Calculated properties

BN (F-43m), Ni on B's site, neutral, 3 unpaired electrons by r²SCAN → on-site force constant of Ni (in any direction) 31.9 eV/Å²
monoclinic ZrO2 (P21/c), Cl on O's site, charge 0, spin 1/2, on the O site with 3 Zr at a mean 2.09 Å, about C1 symmetry by DD-PBE0 on HSE06 geometries → net spin on all the Cl atoms 0.01 electrons, net spin on all the O atoms 0.28 electrons, net spin on all the Zr atoms 0.70 electrons
AbA AbA-stacked WS2 bilayer at 0° twist, bottom-up stacking notation, uppercase anions by rev-vdW-DF2 (remark: not checked against measurements; sensitive to the choice of valence shells) → energy relative to AbA BcB stacking 68.29 meV per unit cell, interlayer spacing between the facing atomic planes 3.645 Å
molybdenum disilicide (I4/mmm), C11b lattice, tensile axis [001], 8 GPa isotropic pressure maintained, all other σij relaxed, σ and ε taken from the pressurized state by r²SCAN (remark: not checked against measurements; in r2SCAN an instability sets in before the peak) → ideal tensile strength (first peak of the true stress) 45.2 GPa, engineering tensile strain at the peak stress 20 %
clean (110) surface of tungsten, reaction [C4H10O3Si]H* + MoCl5 → [C4H10O3Si]MoCl4* + HCl at a full inhibitor layer of butyltrihydroxysilane (bound by Si(nBu)(OH)3 → SiC4H11O3* + ½ H2; 5.4 per nm²), less one molecule per cell,, 1.48 nm² supercell, gas pressure 10 Pa by transition-state theory on rev-vdW-DF2//r²SCAN+rVV10 (remark: not checked against measurements; an unconfirmed saddle; each molecule is taken to wait as the bound ion; the adsorbed precursor is ionized, so this holds only at about one per cell; the reference layer relaxed to a lower form; the separated products may be too high; with estimated vibrations) → log10 of the net rate per site in s⁻¹, ignoring competing reactions (250 °C) -0.5, log10 of the net rate per site in s⁻¹, ignoring competing reactions (400 °C) 2.1, log10 of the net rate per site in s⁻¹, ignoring competing reactions (550 °C) 2.8
aluminum nitride, substitutional magnesium impurity at the aluminum site (MgAl), charge -1, defect conc. 1E20 cm-3, w/o free-carrier scattering by PBEsol (partly with r²SCAN force constants) + T-matrix and Boltzmann transport (remark: the same calculation in r2SCAN missed its lab check on dopants that give free carriers; the defect's scattering is probably a little low) → mean phonon-defect scattering rate (2 THz) 0.092 ns⁻¹, mean phonon-defect scattering rate (3 THz) 0.49 ns⁻¹, mean phonon-defect scattering rate (4 THz) 1.7 ns⁻¹, mean phonon-defect scattering rate (6 THz) 23 ns⁻¹, mean phonon-defect scattering rate (8 THz) 33 ns⁻¹, mean phonon-defect scattering rate (12 THz) 23 ns⁻¹
thermal ALD of Rh on Rh(111) from Rh(acac)(CO)2, then (CH3)2NNH2, doses: 10 Pa for 2 s then 100 Pa for 10 s, with 5 s purges, acac: acetylacetonate by a mean-field microkinetic model on r²SCAN+rVV10//rev-vdW-DF2 (worse than guessing on published processes) (remark: this model missed its lab check; the model has no sink for the precursor's carbon, so any that stays limits growth; the slab's lower magnetic state isn't used; no growth of Rh, with solid C favoured; that may be false, as this functional puts deposition too far uphill) → net Rh growth per cycle (200 °C) 0.022 atoms/nm²
Ruddlesden-Popper Ca2HfO4, (001) film at +2% biaxial strain, space group Pbca by DFT-LDA (remark: not checked against measurements) → strain energy relative to the stress-free cell 68.9 meV per formula unit, mean in-plane stress (positive if tensile) 5.0 GPa
nickel disilicide, A-type step on the (111) surface, fluorite structure, unreconstructed, Si-Ni-Si trilayer-terminated terraces, single-layer step, vicinal (113) surface, terrace width 5.5 Å, most stable edge termination in PBEsol at mid-range chemical potentials, lowest-coordinated atom 5-fold Si, stoichiometric by r²SCAN+rVV10 on rescaled PBEsol geometries (remark: such dipoles came out smaller than the few measured ones) → step dipole moment per period (positive if it lowers the work function) -0.244 D
low-density amorphous InGaZnO4 (5.24 g/cm³), O atom (bonded to 1 In, 1 Ga and 1 Zn; 3.02 Å from the defect) at an O vacancy (charge +2; the missing O was bonded to 2 In and 1 Ga; nearest metals In at 2.4 Å, Ga at 2.5 Å, In at 2.6 Å, Ga at 3.2 Å and In at 3.4 Å) by r²SCAN (remark: such values missed their lab check; a learned potential made the glass) → quadrupole coupling C_Q of ¹⁷O 5.38 MHz, field-gradient asymmetry η 0.18
c-indium(III) oxide, substitutional nitrogen impurity at the oxygen site (NO), charge 0, spin 1/2, about C1 symmetry, nucleus: In with 1 N at 2.13 Å and 5 O at 2.17 to 2.25 Å, 2.13 Å from the atom with the most spin by PBEsol on HSE06 geometries → quadrupole coupling eQVzz/h of ¹¹⁵In -191 MHz, net spin on the atom (in its Voronoi cell) -0.006 electrons
free-standing (100)-cut membrane of rutile-structured SnO2 (P42/mnm) comprising 6 cationic layers, 2×1 supercell, 2 HCl adsorbed on each surface per 30 Å² cell by one-shot HSE06 on r²SCAN+rVV10 orbitals and geometries (remark: not checked against measurements) → surface energy (mean of both faces, relative to the crystal and free HCl at 0 K) -0.31 J/m2, energy relative to the bulk rutile (P42/mnm) phase and free HCl at 0 K -97.3 meV per cation, energy change from the bare film (per HCl taken up, negative if favorable) -1.566 eV
bare TiN(100), inhibitor layer of trimethoxy(phenyl)silane (bound by SiPh(OMe)3 → SiC8H11O2* + CH3O*), 1.78 nm² cell by RPBE//r²SCAN+rVV10 (remark: r2SCAN+rVV10 missed its lab check on layers' densities and losses; the full layer's count is a toss-up) → saturation coverage (until sites run out or further molecules gain over 0.5 eV less than the first) 1.7 molecules per nm²
silicon (Fd-3m), Pt dopant at an Si lattice site, 1/2⟨110⟩{001} Lomer edge dislocation,, Burgers vector 1/2⟨110⟩, line along ⟨110⟩, glide plane (001), core structure: 5/7 ring, one defect per 15.4 Å of line by r²SCAN (remark: this method missed its lab check; the crystal between the cell's cores is strongly sheared) → binding energy to the dislocation (positive if they attract, Fermi level 0.21 eV above the valence band) 1.12 eV, binding energy to the dislocation (positive if they attract, Fermi level 0.54 eV above the valence band) 1.16 eV
orthorhombic Hf0.5Zr0.5O2 between W(001) electrodes with 6.0 more O per nm², mean line of the regular W atoms inside the electrode in a stack by r²SCAN ΔSCF (remark: one small model of the interface; the stack has a lower, rebuilt form) → core-level W 4f7/2 binding energy (from the Fermi level, calibrated to one measured line) 30.98 eV
Cl/NH-terminated β-Si3N4(0001) (6.0 Cl/nm², 6.0 NH/nm²), etch step (*N)2(*NH)SiCl + H2O(g) → (*N)2(*NH)Si(OH) + HCl(g) (H2O replacing Cl), cell area 1.50 nm² by r²SCAN+rVV10 (remark: one edge is a state of the slab's back) → lowest unoccupied level of the slab (after the step, with any gaseous product gone, relative to vacuum) -1.81 eV
structurally distorted (100)-oriented cubic TaN with a bare surface, O atom (bonded to H and C, and to Ta of the surface) of intact adsorbed acetic acid, θ = 0.65 nm⁻² by r²SCAN ΔSCF on r²SCAN+rVV10 geometries (remark: not checked against measurements; the thin slab distorts; the surface is metastable, as it has a lower form; the slab is probably too thin, so it may be 0.4 eV off; at best metastable, as a reacted form is lower) → core-level O 1s binding-energy shift (relative to O bonded to H and C in gaseous AcOH, after adding the adsorbate-free surface's work function) -3.20 eV, initial-state part of the O 1s shift (relative to O bonded to H and C in gaseous AcOH, after adding the adsorbate-free surface's work function) 0.00 eV, final-state (screening) part of the O 1s shift (relative to O bonded to H and C in gaseous AcOH, after adding the adsorbate-free surface's work function) -3.20 eV
amorphous HfAl2O5, one He atom, at one cell's bottleneck, in a ring of 4 Al, 2 Hf and 6 O atoms, centred 1.83 Å from the nearest atom of the undisturbed glass, closest contact He to O 2.07 Å by transition-state theory on r²SCAN+rVV10 (remark: not checked against measurements; a learned potential made the glass; uncertain by an order of magnitude or more; a real film may be far more permeable) → log10 of the permeability in mol/(m s Pa) (that cell's, dilute gas, 25 °C) -34.9, log10 of the permeability in mol/(m s Pa) (that cell's, dilute gas, 200 °C) -27.0, log10 of the permeability in mol/(m s Pa) (that cell's, dilute gas, 400 °C) -23.0
amorphous In-Ga-Zn-O (In:Ga:Zn = 2:1:1), O atom (of a hydroxyl; neighbours In at 2.18 Å (which has 5 O), In at 2.28 Å (6 O), In at 2.38 Å (5 O); H at 0.977 Å; 0.98 Å from the defect) at interstitial H (charge +1; as a hydroxyl; nearest metals In at 2.6 Å, Ga at 2.6 Å, In at 2.7 Å, Ga at 2.8 Å and In at 2.8 Å) by r²SCAN ΔSCF (remark: a learned potential made the glass; without the cell's charged background, about 0.2 eV higher per unit of positive charge) → core-level O 1s binding-energy shift (relative to its element's mean in the defect-free film) 1.74 eV
nickel monoaluminide (Pm-3m), one-dimensional strain normal to (100), laterally clamped by r²SCAN (remark: run without spin, though a magnetic state lies lower at the highest stress) → true tensile stress (at 18% tensile strain) 23.4 GPa
gas-phase reaction Se(NEtMe)2 → SeH(NEtMe) + MeN=CHMe by transition-state theory on r²SCAN-D4//PBE0-D3(BJ) (remark: not checked against measurements) → log10 of the high-pressure rate constant in s⁻¹ (200 °C) -3.0, log10 of the high-pressure rate constant in s⁻¹ (300 °C) -0.1, log10 of the high-pressure rate constant in s⁻¹ (400 °C) 1.9
tetragonal (P42/nmc) Hf0.5Zr0.5O2 with La on 6.25% of the cation sites and F on 3.12% of the anion sites, stress-free, one quasi-random Hf15Zr15La2O62F2 cell by r²SCAN (remark: the same calculation in r2SCAN+rVV10 missed its lab check; the tetragonal cell has distorted in this method) → energy relative to the polar Pca21 phase 41.7 meV per formula unit
N/CoSi(100) adlayer system with atomic N on the mixed Co/Si termination, supercell area of 1.17 nm² by r²SCAN+rVV10//rev-vdW-DF2 (remark: not checked against measurements; the surface itself rearranges; lies above a mixture of thinner and denser layers in rev-vdW-DF2; the energy of spin polarization is rev-vdW-DF2's; the slab's lower magnetic state isn't used) → mean formation energy per adsorbate (6.8 per nm², against N2(g)) 0.07 eV, mean formation energy per adsorbate (8.5 per nm², against N2(g)) 0.03 eV
Cu2O(100) with a bridging OH density of 5.6 nm⁻², as a model of the native oxide on Cu, reaction pyridine → C5H4N* + H* (by C-H scission), surface cell area 1.43 nm² by rev-vdW-DF2//r²SCAN+rVV10 (remark: r2SCAN+rVV10 missed its lab check on barriers) → activation barrier (from the adsorbed state) 1.64 eV, transition-state energy (relative to the separated reactants) 0.98 eV
aqueous conversion of [Hf(C4H4O6)(H2O)6]²⁺ (square antiprismatic, singlet, ligand bound by 1 alcohol O and 1 carboxyl O, protonated at alcohol O and carboxyl O) to [Hf(C4H5O6)(OH)(H2O)6]²⁺ (dodecahedral, singlet, ligand bound by 1 carboxyl O, protonated at alcohol O ×2 and carboxyl O), balanced by liquid water; ligand, in any protonation state: L-tartrate by ωB97M-V/SMD//B3LYP-D4 with no outer waters (remark: not checked against measurements) → standard Gibbs energy change at 25 °C 21.0 kJ/mol
clean (110) surface of molybdenum, H2O adsorbed on a full inhibitor layer of 3-hexyne (bound by hexyne → C6H9* + ½ H2; 3.3 per nm²), surface cell area 1.54 nm² by transition-state theory on r²SCAN+rVV10 (remark: this method missed its lab check on layers' densities and losses) → Arrhenius activation energy of molecular desorption (250 °C) 0.45 eV, log10 of the prefactor of molecular desorption in s⁻¹ (250 °C) 16.8, log10 of the rate constant of molecular desorption in s⁻¹ (150 °C) 11.4, log10 of the rate constant of molecular desorption in s⁻¹ (250 °C) 12.4
pair of neutral Ru and Tl atoms in vacuum, lowest state found, V(r)/(Z_1Z_2e²/4πε_0r) by scalar-relativistic r²SCAN (remark: not checked against measurements; lacks spin-orbit coupling, which matters here) → screening function (1.8 Å apart) 0.000294, screening function (2 Å apart) 7.81e-05, screening function (2.2 Å apart) -2.47e-05, screening function (2.4 Å apart) -6.69e-05
polar orthorhombic (Pca21) HfO2 with Ba on 3.12% of the cation sites and compensating vacancies on 1.56% of the O sites, (111) film at 0% biaxial strain, one quasi-random Hf31BaO63 cell, uniform polarization reversal with the polar and spacer layers swapping roles by GGA-PBEsol (remark: not checked against measurements) → energy of the reversed state relative to the start, with the dopants left in place 28.6 meV per formula unit, spontaneous polarization (half the charge switched along c) 49.8 μC/cm²
gaseous Mo(MeCp)⁻, septet, anion of: (methylcyclopentadienyl)molybdenum by PBE0-D3(BJ)//ωB97X-D3(BJ) (remark: the singlet is spin-contaminated, so the true gap may differ much) → electronic energy of the singlet relative to the septet 0.71 eV
Sn(NMe2)4 adsorbed on a free monolayer of MoS2, with one top S in 16 missing, non-dissociative adsorption, θ = 0.72 nm⁻² by rev-vdW-DF2//r²SCAN+rVV10 (remark: not checked against measurements) → adsorption energy (negative if bound) -0.76 eV
gaseous RuCl(CO), name: carbonylchlororuthenium by binary-encounter-Bethe (BEB) theory on Hartree-Fock orbitals with an ωB97M-V threshold (remark: not checked against measurements; Hartree-Fock's electronic state may differ from DFT's; a ground state's spin is unsure) → peak total electron-impact ionization cross section 10.9 Å², electron energy at the peak of the ionization cross section 78 eV
freestanding HfO2 membrane with (111) faces and 4 cation layers, derived from the monoclinic P21/c polymorph, clean surface by r²SCAN+rVV10 (remark: not checked against measurements; the k-mesh can miss a band edge) → ionisation energy (mean of both faces) 7.18 eV, electron affinity (mean of both faces) 2.55 eV, theoretical band gap (counting any surface states) 4.62 eV